Calculated properties

LaScO3 (P-6m2) | r²SCAN+D3(BJ) (remark: without LO-TO splitting) | top optical phonon: 662 cm⁻¹
B2NP (P-4m2) | r2SCAN meta-GGA (remark: without LO-TO splitting) | top optical phonon: 922 cm⁻¹